Calculated properties

With rev-vdW-DF2, we obtain for the band of the rock of CH3 bonded to N (the 3rd highest in wavenumber of 3 such; 3 modes per cell) at the reacting site after the step O-Mo(NMe2)3* → O-MoH(NMe2)2* + MeN=CH2 (earlier: Mo(NMe2)4 binds at O-H and loses NMe2 as HNMe2) on low-cristobalite SiO2(101) (single-silanol coverage: 4.9 nm⁻²) (cell area 1.6 nm²) (remark: not checked against measurements; the product may have lower forms) a surface-normal component of the infrared intensity per cell of 6.0 km/mol.
Calculations on the band of the Si-C stretch of CH2 bonded to C and Si (2 modes per cell) at the reacting site after the step N-H* + Si(nPr)Cl3 → N-Si(nPr)Cl2* + HCl on β-Si3N4(0001) functionalized with NH2 at 6.0/nm² and NH at 6.0/nm² (cell area 1.5 nm²) with DFT (PBEsol) (remark: not checked against measurements; the product may have lower forms; rough, from few k-points) yield an integrated IR absorption intensity per cell, summed over both in-plane polarisations of 150 km/mol.
Calculations on the band of the Mo-O stretch of O bonded to Mo and Si (mixed with the Si-O stretch of O bonded to Mo and Si; bend of OH bonded to Si; one mode per cell) at the reacting site after the step O-H* + MoO2Cl2 → O-MoO2Cl* + HCl on Si(111), with one OH on each top Si atom (1.2 nm² cell) with rev-vdW-DF2 (remark: not checked against measurements; an idealized termination; the product may have lower forms) yield a surface-normal component of the infrared intensity per cell of 37 km/mol.